Crystal, Case, Method, Remark, Result
"freestanding HfO2 membrane with (110) faces and 8 cation layers, derived from the tetragonal P42/nmc polymorph", "indexed on a 3.6 × 3.6 × 5.2 Å cell, with 2 × (O replaced by 2 F) on each face per 26 Å² cell", HSE06 on r²SCAN+rVV10 geometries, not checked against measurements; it may have no barrier to the lower form; only metastable; the k-mesh can miss a band edge, ionization potential (IP) at the face with the higher vacuum level 8.79 eV; ionisation energy on the lower-vacuum-level side 8.75 eV; electron affinity of the surface with the higher vacuum level 2.62 eV; electron affinity relative to the lower of the film's two vacuum levels 2.59 eV; computed band gap (counting any surface states) 6.2 eV
isolated slab with 5 metal-atom layers built from bulk ferroelectric Pca21 Hf0.5Zr0.5O2 in the (100) orientation, "polar axis c, Hf and Zr in alternate planes, bare", HSE06 on r²SCAN+rVV10 geometries, this method missed its lab check; the k-mesh can miss a band edge, ionisation energy from the bulk band edge (polarisation's positive face) 8.56 eV; bulk-based ionization potential (IP) of the negative polar face 8.69 eV